First-principles data

Q: What does vdW-DF-C09 give for alpha-MoO3 (space group Pnma)?
A: The ΔHf is -2.1 eV per atom.
Experimentally, MoO3 (Pnma) has a formation enthalpy of -737 kJ/mol.

Task: estimate the PET-OMat-S (machine-learned potential) result for CdHgSTe (space group R3m).
Answer: ΔHf -0.3 eV per atom

Q: What does rVV10 give for a 2D form of Mo2STe3 (space group Cm) (1 layer)?
A: The ΔHf is -0.3 eV per atom.

Q: What does DFT (PBE) give for O8Ta3W (space group Cmmm)?
A: The ΔHf is -2.4 eV per atom.

Q: What does DFT (PBE) give for a sheet of BiNbC2 (space group R3m) (1 layer) (remark: doubtful: it includes the strain energy of another functional's geometry)?
A: The ΔHf is 0.7 eV per atom.

Task: estimate the DFT-LDA result for TiTaSi4 (space group F222) (remark: doubtful: it includes the strain energy of another functional's geometry).
Answer: ΔHf -0.6 eV per atom

Task: estimate the DFT-LDA result for Ge2NiTi (space group Pmn21) (remark: doubtful: it includes the strain energy of another functional's geometry).
Answer: ΔHf -0.4 eV per atom

Task: estimate the PW91 result for a 2D form of SeTeZr (remark: doubtful: it includes the strain energy of another functional's geometry).
Answer: ΔHf -1.1 eV per atom

Task: estimate the r2SCAN+rVV10 result for BaSi8Sr3 (space group R32).
Answer: ΔHf -0.5 eV per atom

Task: estimate the DFT (PBE) result for Cd3Mg2SSe5Zn (space group P3m1).
Answer: ΔHf -0.8 eV per atom

Task: estimate the DFT-LDA result for AlGa6In4N12Sc (space group Cm) (remark: doubtful: it includes the strain energy of another functional's geometry).
Answer: ΔHf -0.6 eV per atom

Task: estimate the PET-OMAD-S (machine-learned potential) result for MoN2V (space group P-6m2).
Answer: ΔHf -0.9 eV per atom

Q: What does MACE-MPA-0 (machine-learned potential) give for Cd2SSe (space group Pmn21)?
A: The ΔHf is -0.6 eV per atom.

Q: What does rVV10 give for MoS6TaW (space group Cm)?
A: The ΔHf is -1.0 eV per atom.

Q: What does r2SCAN+rVV10 give for GeHf2O8Sn (space group P2) (remark: doubtful: it includes the strain energy of another functional's geometry)?
A: The ΔHf is -2.9 eV per atom.

Task: estimate the DFT (PBEsol) result for niobium tetratelluride (space group P4/mcc).
Answer: ΔHf -0.3 eV per atom

Q: What does DFT (PBEsol) give for HfNb2O8Zr (space group Pm)?
A: The ΔHf is -3.0 eV per atom.

Task: estimate the PET-OMat-S (machine-learned potential) result for Pt3SiGe (space group Cmcm).
Answer: ΔHf -0.6 eV per atom

Q: What does MACE-MPA-0 (machine-learned potential) give for a 2D form of HfSe8Sn2Zr?
A: The ΔHf is -0.8 eV per atom.

Q: What does RPBE give for a 2D form of Mo2S6W?
A: The ΔHf is -0.8 eV per atom.

Q: What does DFT (PBEsol) give for BiHfSb5Sr (space group P4/mmm)?
A: The ΔHf is -0.2 eV per atom.

Task: estimate the DFT-LDA result for O6SnSr2Ti (space group P4mm).
Answer: ΔHf -3.0 eV per atom

Task: estimate the PW91 result for GeNi3Si2 (space group Pmmn) (remark: doubtful: it includes the strain energy of another functional's geometry).
Answer: ΔHf -0.3 eV per atom

Q: What does PET-OMat-S (machine-learned potential) give for rucklidgeite (Bi2PbTe4) (space group R-3m) (remark: doubtful: it includes the strain energy of another functional's geometry)?
A: The ΔHf is -0.3 eV per atom.
Experiment gives it a formation enthalpy of -168.5 kJ/mol (298 K).